First-principles data

Formula & Theory & Remark & Migration barrier of the Bi_Cu–V_Cu complex in the [001] direction [eV] & Migration barrier of the Bi_Cu–V_Cu complex in the [1$\bar{3}$0] direction [eV] \\
\hline
diffusion of Bi along the fcc Cu Σ5 (310)[001] symmetric tilt GB & RPBE & the same calculation in r2SCAN missed its lab check & 1.49 & 1.67 \\